First-principles data

Within ωB97M-V/SMD//B3LYP-D4, the second transition state in the aqueous cleavage of the Si-O bond of Si(CH2SiH3)(OH)2-OSiH3 (a cluster model of a low-k film or a silane's monolayer) by HF2⁻ (3 further explicit waters, etchant at 1 mol/L, associative path; at this point: Si-O breaks and H transfer) is found to have a WBI of the Si–O bond to the leaving group of 0.18, an IAO partial charge of the central Si of 1.85 e and a charge of the departing O atom in the intrinsic atomic orbital basis of -0.90 e.